A Sr_Rb center in CsRbCl2 in No. 123 ((001)-oriented, in-plane biaxial strain of +2%, 1 of 8 sites doped) was studied in SevenNet-l3i5 (machine-learned potential), where its substitution energy E_sub equals -1.50 eV.

Within r2SCAN+D4, a V_O^0 center in tellurium(IV) oxide in No. 96 (Te-rich environment, 24 atoms per supercell) (remark: doubtful: it includes the strain energy of another functional's geometry) is found to have a defect formation energy of 1.16 eV.